Calculated properties

formula  case  method  remark  defect level (+2/+1) above E_V of a-La2O3 [eV]
an O vacancy with added NH near the interface of amorphous La2O3 on amorphous SiO2  0.5 Å into the amorphous La2O3 from interface 1  HISS  one site in one model; a metastable level in HSE06; the passivant doesn't stay bonded at the defect; its depth differs with its charge; the same calculation in HSE06 missed its lab check  2.77